LaCr(AsO4)2 (P-3m1) was studied in r²SCAN+U and HSE06 (remark: has imaginary modes), where its ε∞ equals 3.39, its refr. index equals 1.84, its n_max − n_min equals 0.020, its reflectivity below the band gap equals 0.088, its electronic contribution to the polarizability equals 17.7 Å³ per formula unit and its wavenumber of the highest-lying longitudinal polar phonon equals 973 cm^-1.